DFT results

Formula	Symmetry	System	Method	Remark	Result
rhombohedral perovskite LaAlO3	-	diffusion of interstitial Cu, path: the lowest for long-range travel, charge +1	r2SCAN meta-GGA	rough, as the host's stress is far from linear; a rival form or path lies close; an unconfirmed saddle; not checked against measurements	lowest principal value of the saddle's elastic dipole less the ground state's orientation average (positive if it expands the crystal) -1.5 eV; middle principal value of the saddle's elastic dipole less the ground state's orientation average (positive if it expands the crystal) 4.3 eV; highest principal value of the saddle's elastic dipole less the ground state's orientation average (positive if it expands the crystal) 11.6 eV
SiGe (F-43m) with C on 0.926% of the Si sites (2.2×10²⁰ cm⁻³)	-	ordered alloy, periodic array of neutral dopants, at the undoped r2SCAN lattice	r2SCAN meta-GGA	not checked against measurements	mean linear lattice strain if the cell were freed -0.156 %; linear lattice strain per dopant density -7.21 Å³; theoretical change in the band gap from the dopants' lattice strain alone -0.007 eV
InGaZnO4	No. 10	Ir-on-Ga substitution (IrGa), Ga and Zn ordered in rows, charge +1, spin 1/2, about Cs symmetry, nucleus: O with 1 Ir at 2.01 Å and 3 In at 2.21 to 2.29 Å, 2.01 Å from the atom with the most spin	PBEsol on HSE06 geometries	-	isotropic ¹⁷O hyperfine coupling a -1.00 MHz; axial ¹⁷O hyperfine coupling b (A∥ = a + 2b) -1.57 MHz; quadrupole coupling eQVzz/h of ¹⁷O -4.05 MHz; net spin on the atom (in its Voronoi cell) 0.010 electrons
Pt3Tl2	No. 194	r²SCAN geometry	HSE06 + Boltzmann transport with a constant mean free path	the same calculation in r2SCAN missed its lab check; the mean Hall coefficient's sign depends on the scattering that is assumed	ordinary weak-field Hall coefficient at 295 K (negative if electron-like) (field along a) -34.8 ×10⁻¹⁰ m³/C; ordinary weak-field Hall coefficient at 295 K (negative if electron-like) (field along c) 74.5 ×10⁻¹⁰ m³/C; ordinary weak-field Hall coefficient at 295 K (negative if electron-like) (averaged over directions) 1.65 ×10⁻¹⁰ m³/C
OH-terminated amorphous HfO2 (6.7 OH nm⁻²)	-	tris(dimethylamino)(methyl)silane adsorbed, lateral cell area 1.19 nm², under 10 Pa of gas	transition-state theory on r2SCAN+rVV10	not checked against measurements; one patch of a glass that a learned potential made	log10 of the equilibrium fractional coverage by the intact molecule, ignoring reactions (250 °C) -4.5
Rh(CF3C(O)CC(CF3)O)(CO)2(ads) → Rh(CO)2(ads) + CF3C(O)CC(CF3)O(ads) on Rh(111)	-	-	harmonic transition-state theory on RPBE//rev-vdW-DF2	the barrier may be far too high, as the path may not begin at the reactant's lowest pose	log10 of the forward rate constant in s⁻¹ (200 °C) 9.4; log10 of the forward rate constant in s⁻¹ (300 °C) 10.2; log10 of the forward rate constant in s⁻¹ (400 °C) 10.7; log10 of the backward rate constant in s⁻¹ (300 °C, per site at unit coverages) 7.5
gaseous InMeF	-	name: fluoro(methyl)indium	ωB97X-D3(BJ)	-	In-C distance 2.200 Å; In-F distance 1.982 Å; C-In-F angle 111 degrees
interstitial Cl in amorphous In-Ga-Zn-O with an In:Ga:Zn atomic ratio of 1:3:2	-	E_F = E_CBM, with respect to ½Cl2, site geometry at charge -1: chloride ion, d(Cl–Ga) = 2.40 Å, d(Cl–Zn) = 2.68 Å	HISS	a learned potential made the glass; not checked against measurements; one site in one model	formation energy (charge -1) -1.42 eV
amorphous SiO2 with 4.1 OH per nm²	-	reaction O-H* + Ru(EtCp)(dmpd) → O-Ru(EtCp)* + Hdmpd (Ru(EtCp)(dmpd) = (2,4-dimethylpentadienyl)(ethylcyclopentadienyl)ruthenium) at a full inhibitor layer of acetic acid (bound by AcOH + OH* → C2H3O2* + H2O; 3.4 per nm²), 1.45 nm² cell	HSE06-D3(BJ)//r2SCAN+rVV10	not checked against measurements; from a constrained structure, not a true saddle; one patch of a glass that a learned potential made; the slab has a lower form	transition-state energy (relative to the separated reactants) 1.18 eV; shift of the transition-state energy by the inhibitor (inhibited less uninhibited surface, each at its best site) 1.74 eV
a shorted capacitor of wurtzite Al0.67Sc0.33N (0001) between Al(111) electrodes	-	8 cation planes thick, ordered alloy with zigzag chains of the rarer cation, fcc Al strained to fit the film, abrupt single-domain model, with 1 N added for each outermost cation at its top interface, polarized away from the top interface	HSE06 band edges on the r2SCAN+rVV10 line-up	this method missed its lab check; an electrode reconstructed	electron barrier (interface that the polarization points away from) 1.86 eV; electron barrier (interface that the polarization points toward) 1.36 eV; hole barrier (interface that the polarization points away from) 2.20 eV; hole barrier (interface that the polarization points toward) 2.69 eV
amorphous In-Ga-Zn-O (In:Ga:Zn = 4:2:3)	-	O atom (bonded to 3 In and 1 Zn; 3.28 Å from the defect) at an O vacancy holding two H (charge +2; as one H on metal and a hydroxyl; the missing O was bonded to 4 In; nearest metals In at 2.1 Å, In at 2.3 Å, In at 2.6 Å, In at 2.6 Å and In at 3.3 Å)	r2SCAN meta-GGA	such values missed their lab check; a learned potential made the glass	quadrupole coupling C_Q of ¹⁷O -2.84 MHz; field-gradient asymmetry η 0.71
tetragonal (P42/nmc) HfO2 with Ba on 3.12% of the cation sites and compensating vacancies on 1.56% of the O sites	-	stress-free, one quasi-random Hf31BaO63 cell	HSE06 hybrid DFT	not checked against measurements; the tetragonal cell is distorted, and is tetragonal only on average	shortest edge of the pseudocubic cell 5.104 Å; middle edge of the pseudocubic cell 5.115 Å; longest edge of the pseudocubic cell 5.140 Å
silicon (100) surface in the 2×1 reconstruction with one hydrogen atom at each end of every dimer	-	etch step (*Si)2(*SiH)SiCl + HF(g) → (*Si)2SiClF + *SiH2 (HF breaking the Si-Si dimer bond), simulation box with 1.18 nm² in-plane area	transition-state theory on HSE06-D3(BJ)//r2SCAN+rVV10	r2SCAN+rVV10 missed its lab check on barriers	log10 of the rate of crossing the barrier in s⁻¹ (from the gas at 1 Torr, per free site, 25 °C) -20.7; log10 of the rate of crossing the barrier in s⁻¹ (from the gas at 1 Torr, per free site, 250 °C) -10.5; log10 of the rate of crossing the barrier in s⁻¹ (from the gas at 1 Torr, per free site, 600 °C) -4.9; log10 of the rate constant of crossing the barrier in s⁻¹ (from the adsorbed state, 25 °C) -15.6; log10 of the rate constant of crossing the barrier in s⁻¹ (from the adsorbed state, 250 °C) -3.5; log10 of the rate constant of crossing the barrier in s⁻¹ (from the adsorbed state, 600 °C) 2.9
Sr3Hf2O7 (Ruddlesden-Popper)	-	Cmc21, zero stress, ideal RP cell axes, a ≤ b	DFT-LDA	the same calculation in PBEsol on the r2SCAN+rVV10 structure missed its lab check	optical permittivity along a 4.24; optical permittivity along b 4.24; optical permittivity along c 4.21
antipolar orthorhombic (Pbca) Hf0.5Zr0.5O2 co-doped with 3.12 cat.% Lu and 3.12 cat.% Ta	-	no applied stress, one SQS realization with cell contents Hf15Zr15LuTaO64	r2SCAN+rVV10	-	mean Bader charge of Lu 2.22 e; mean Bader charge of Hf 2.73 e; mean Bader charge of Zr 2.69 e; mean Bader charge of Ta 3.04 e; mean Bader charge of O -1.35 e
amorphous In-Ga-Zn oxide (In:Ga:Zn = 3:1:1)	-	In atom (with a share of the trapped electrons; neighbours O at 2.21, 2.27, 2.40 and 2.50 Å; nearest metal Zn at 2.63 Å; 2.54 Å from the defect) at interstitial H (charge -1; as a hydroxyl; nearest metals In at 2.5 Å, Zn at 2.7 Å, In at 2.7 Å, In at 2.8 Å and Zn at 3.1 Å)	HSE06 on r2SCAN geometries	such values missed their lab check, which had only other elements; a learned potential made the glass; it may ionize in a larger cell; metals trap two of the electrons, and in HSE06 such forms are almost never as stable as charge +1	quadrupole coupling C_Q of ¹¹⁵In -350 MHz; field-gradient asymmetry η 0.51
one Sn atom on suspended single-layer h-BN with a 21.8° tilt GB made of 5-7 rings, B-B bonded	-	adatom binding site reached from the lower side	r2SCAN+rVV10	this method missed its lab check	height above the sheet's mid-plane -2.57 Å
Ti	No. 194	carbon atoms inserted at random interstitial positions, defect-to-lattice-site ratio 12.0:100	DFT (PBEsol)	-	typical distance from C to the nearest C 3.27 Å; typical distance from C to the nearest Ti 2.07 Å; typical distance from Ti to the nearest Ti 2.84 Å
gaseous SiH2(PMe3)⁺	-	doublet, cation of: dihydrido(trimethylphosphine)silicon	ωB97X-D3(BJ)	-	Si-H distance (center to ligand) 1.481 Å; Si-P distance 2.254 Å; H-Si-H angle 115 degrees; H-Si-P angle 107 degrees
reaction of adsorbed cyclo[C(CH2CH2)CH(O)CHCHCHCH] with adsorbed O to adsorbed cyclo[C(CHCH2)CH(O)CHCHCHCH] and OH on Ru(10-15)	-	-	harmonic transition-state theory on RPBE//rev-vdW-DF2	a lower path, on which other bonds change too, may exist	log10 of the forward rate constant in s⁻¹ (200 °C, per site at unit coverages) -5.9; log10 of the forward rate constant in s⁻¹ (300 °C, per site at unit coverages) -2.6; log10 of the forward rate constant in s⁻¹ (400 °C, per site at unit coverages) -0.3; log10 of the backward rate constant in s⁻¹ (300 °C, per site at unit coverages) -6.7
γ-InSe	No. 160	Na interstitial (Na_i), growth conditions chosen to minimise the dopant's formation energy, Na chemical potential -1.44 eV referenced to the element	r2SCAN+rVV10 with HSE06 band edges + a hydrogenic model with r2SCAN's band mass	a lower state may be missing; not checked against measurements	formation energy with Fermi level at valence band top (charge 0) 0.61 eV
the gas-phase ligand exchange IrF6 + AlCl3 → IrClF5 + AlCl2F	-	-	transition-state theory with Eckart tunneling on PW6B95-D3(BJ)//ωB97X-D3(BJ)	not checked against measurements; the pair may be trapped as a complex; strong spin-orbit coupling is left out	log10 of the rate constant in cm³ molecule⁻¹ s⁻¹ (100 °C, high-pressure limit) -15.8; log10 of the rate constant in cm³ molecule⁻¹ s⁻¹ (200 °C, high-pressure limit) -15.3; log10 of the rate constant in cm³ molecule⁻¹ s⁻¹ (300 °C, high-pressure limit) -14.9; log10 of the rate constant in cm³ molecule⁻¹ s⁻¹ (400 °C, high-pressure limit) -14.6
Rh2P	Fm-3m	r2SCAN structure	LAK	-	ballistic conductance per area (across the (001) plane) 0.800 ×10¹⁵ S/m²; ballistic conductance per area (across the (110) plane) 0.768 ×10¹⁵ S/m²; ballistic conductance per area (across the (111) plane) 0.780 ×10¹⁵ S/m²
GaN:Sc (25 cat%), layered hexagonal structure with the layers fixed flat	-	epitaxial constraint: wurtzite-phase (0001), biaxial strain -2%, single quasirandom configuration, Ga36Sc12N48	DFT (PBEsol)	not checked against measurements	energy relative to the wurtzite film 482.2 meV per formula unit